First-principles data

TaMoSe₄ (space group Pmma, no. 51), nanosheet, 3-layer stack by HSE06+D3(BJ) → density of states within about 0.2 eV of the Fermi level 0.394 states/eV per atom
Ir3Co (space group R-3m), (11-20) surface, 6.7 Å film by DFT-PBEsol → density of states within about 0.2 eV of the Fermi level 1.386 states/eV per atom, spin polarisation near the Fermi level -9.73 %, largest spin moment on one atom 1.824 μB
InSb-IV (space group Cmcm, no. 63), (110) slab, film 4.3 angstroms in thickness by r2SCAN+rVV10 (remark: doubtful: the cells may differ in a second way, such as a distortion that only some of them made, so their differences needn't come from the stated change) → density of states within about 0.2 eV of the Fermi level 0.486 states/eV per atom
PtAu5 (space group Cmmm), (010) surface, 17.9 Å film by DFT-PBEsol (remark: doubtful: the k-mesh, or the interpolation on it, may be too coarse) → density of states within about 0.2 eV of the Fermi level 0.322 states/eV per atom
TaAu5 (space group Amm2), (010) surface, 4.2 Å film by HSEsol → density of states within about 0.2 eV of the Fermi level 0.366 states/eV per atom
NaTiS₂, film with its surfaces parallel to the (11-20) planes, ≈10 Å thick, Na → Li substitution at the outermost Na sites by DFT-PBEsol (remark: doubtful: the cells may be in different spin or electronic states, so their differences needn't come from the stated change) → density of states within about 0.2 eV of the Fermi level 0.526 states/eV per atom
Nb3W4Mo4, (100) film, about 14 Å thick (on the ordered crystal's own axes), with Co for the outermost W by HISS → density of states within about 0.2 eV of the Fermi level 0.459 states/eV per atom, spin polarisation near the Fermi level -5.27 %, largest spin moment on one atom 1.933 μB
SrRhBi (space group P21/m), (010) surface, 4.5 Å film by DFT-PBEsol → density of states within about 0.2 eV of the Fermi level 0.944 states/eV per atom
Mg₅In₂Ga (space group I4/mmm, no. 139) by DFT-PBEsol → density of states within about 0.2 eV of the Fermi level 0.413 states/eV per atom, shear modulus (Hill average) 21.16 GPa, Young's modulus (Hill average) 54.79 GPa, elastic constant C11 74.78 GPa, elastic constant C12 29.55 GPa, elastic constant C13 30.90 GPa
MgAu₂ZnAl (space group P3m1, no. 156), (11-20) slab, film 4.4 angstroms in thickness by DFT (r2SCAN) → density of states within about 0.2 eV of the Fermi level 0.420 states/eV per atom
WIr, film with its surfaces parallel to the (110) planes, ≈8 Å thick, Ir → Rh substitution at the outermost Ir sites by DFT-PBEsol → density of states within about 0.2 eV of the Fermi level 0.854 states/eV per atom
Hf4CN3 (space group P4/mmm) by r2SCAN+D3(BJ)+SOC → density of states within about 0.2 eV of the Fermi level 0.260 states/eV per atom
Zr₃Zn₂O (space group P4₁32, no. 213), (001) slab, film 5.4 angstroms in thickness by optPBE-vdW → density of states within about 0.2 eV of the Fermi level 0.857 states/eV per atom
Mo₄GaGeC₂ (space group P-6m2, no. 187), (11-20) slab, film 6.2 angstroms in thickness by DFT (LDA) → density of states within about 0.2 eV of the Fermi level 0.758 states/eV per atom
Co₅Te₆, film with its surfaces parallel to the (10-11) planes, approximately 11 Å thick by DFT (r2SCAN) → density of states within about 0.2 eV of the Fermi level 0.780 states/eV per atom
W₃Al₈ (space group C2/m, no. 12), (100) slab, film 8.9 angstroms in thickness by EV93 → density of states within about 0.2 eV of the Fermi level 0.561 states/eV per atom